DFT results

DFT-r2SCAN run on tetragonal VMnPd6 (P4/mmm, tetragonal) finished: V 3d electron count per atom (filled states) = 3.6, mean energy of the filled vanadium 3d states measured from the Fermi level = -2.09 eV, Mn 3d electron count per atom (filled states) = 5.4, mean energy of the filled manganese 3d states measured from the Fermi level = -3.17 eV, Pd 4d electron count per atom (filled states) = 9.3, mean energy of the filled palladium 4d states measured from the Fermi level = -2.90 eV
DFT-r2SCAN run on orthorhombic Mg2MnRuAs2 (Ibam, orthorhombic) finished: Mn 3d electron count per atom (filled states) = 5.7, mean energy of the filled manganese 3d states measured from the Fermi level = -3.01 eV, Ru 4d electron count per atom (filled states) = 7.7, mean energy of the filled ruthenium 4d states measured from the Fermi level = -2.38 eV, As 4s electron count per atom (filled states) = 1.7, mean energy of the filled arsenic 4s states measured from the Fermi level = -12.13 eV
r2SCAN+U run on V2MoSiO6 (P1) finished: O 2p electron count per atom (filled states) = 5.0, mean energy of the filled oxygen 2p states measured from the valence band edge = -5.53 eV
DFT-r2SCAN run on tetragonal HfPd5Zn (P4/mmm, tetragonal) finished: Hf 5d electron count per atom (filled states) = 2.7, mean energy of the filled hafnium 5d states measured from the Fermi level = -2.96 eV, Pd 4d electron count per atom (filled states) = 9.4, mean energy of the filled palladium 4d states measured from the Fermi level = -2.67 eV, Zn 3d electron count per atom (filled states) = 10, mean energy of the filled zinc 3d states measured from the Fermi level = -6.79 eV
r2SCAN+U run on triclinic Li2Fe(CO3)(PO4) (P-1, triclinic) finished: Fe 3d electron count per atom (filled states) = 5.6, mean energy of the filled iron 3d states measured from the valence band edge = -5.94 eV, C 2p electron count per atom (filled states) = 1.4, mean energy of the filled carbon 2p states measured from the valence band edge = -5.93 eV, P 3p electron count per atom (filled states) = 1.0, mean energy of the filled phosphorus 3p states measured from the valence band edge = -5.63 eV
DFT-r2SCAN run on monoclinic Sc4Ta2Ga3N3 (C2/c, monoclinic) finished: Sc 3d electron count per atom (filled states) = 1.7, mean energy of the filled scandium 3d states measured from the Fermi level = -2.68 eV, Ta 5d electron count per atom (filled states) = 3.6, mean energy of the filled tantalum 5d states measured from the Fermi level = -3.09 eV, Ga 4s electron count per atom (filled states) = 1.2, mean energy of the filled gallium 4s states measured from the Fermi level = -6.27 eV
DFT-r2SCAN run on tetragonal Ho2Re3Si5 (P4/mnc, tetragonal) finished: Ho 5d electron count per atom (filled states) = 2.3, mean energy of the filled holmium 5d states measured from the Fermi level = -3.11 eV, Re 5d electron count per atom (filled states) = 6.3, mean energy of the filled rhenium 5d states measured from the Fermi level = -2.87 eV, Si 3p electron count per atom (filled states) = 2.7, mean energy of the filled silicon 3p states measured from the Fermi level = -4.16 eV
DFT-r2SCAN run on monoclinic Hf2TiNi2Rh2As4 (Pm, monoclinic) finished: Hf 5d electron count per atom (filled states) = 3.1, mean energy of the filled hafnium 5d states measured from the Fermi level = -3.09 eV, Ti 3d electron count per atom (filled states) = 3.0, mean energy of the filled titanium 3d states measured from the Fermi level = -2.01 eV, Ni 3d electron count per atom (filled states) = 8.9, mean energy of the filled nickel 3d states measured from the Fermi level = -2.21 eV